Computed values

Task: estimate the DFT-r2SCAN result for the (111) facet of intermetallic UPt (space group Cmcm, orthorhombic).
Answer: surface energy per unit area 1.17 J/m^2